Calculated properties

Calculations on beryllium incorporated on the zinc sublattice (Be_Zn) in zinc-blende ZnSe (charge-neutral) with HSE06 (remark: a lower structure may have been missed; this charge state may not be the stable one) yield a distance between Be and its 4 nearest Se neighbours of 2.29 Å and a Be–Se stretching force constant for the 4 nearest Se neighbors of 2.8 eV/Å².